DFT results

r2SCAN+SOC gives Sn substituting for Ga in HfZr2Ga2 (P4/mbm) (1 in 12) a D(E) averaged from about 0.4 eV below to about 0.4 eV above E_F of 0.934 states/eV per atom.

SCAN+rVV10 gives V_Sn^0 in monoclinic Mg5Sn2 (C2/c) (28-atom cell, Mg-rich) (remark: doubtful: it includes the strain energy of another functional's geometry) a defect formation enthalpy ΔH_f of 1.09 eV.

optB88-vdW gives Pb_In (next to 2 P and 2 Sb) in orthorhombic ordered InP0.75Sb0.25 (Pmm2) (1 in 16) (remark: doubtful: it includes the strain energy of another functional's geometry) a ΔE_sub of 1.09 eV.

HSE06 hybrid DFT gives the (110) surface of tetragonal Mg4ZnSn3 (P4/mmm) (4.5 Å film) (remark: doubtful) a D(E) averaged from about 0.2 eV below to about 0.2 eV above E_F of 0.379 states/eV per atom.

r2SCAN meta-GGA predicts that the (001) surface of tetragonal WRh4Pt4 (I4/mmm) (5.8 Å film) has a work function φ of 5.16 eV.

r2SCAN meta-GGA predicts that the (010) surface of FeCo5Al6 (Cmmm) (18.0 Å film) has a work function φ of 4.85 eV.

DFT (PBEsol) predicts that monoclinic Sn2PbGeSeTe3 (Pm) has a formation energy per atom of -0.27 eV atom⁻¹.

DFT-LDA gives Sc substituting for Ti in TiGaF5 (C2/c) (1 in 4) a net spin magnetization integrated over the cell of 0.999 μ_B and a maximum spin magnetic moment on a single atom of 0.350 μ_B.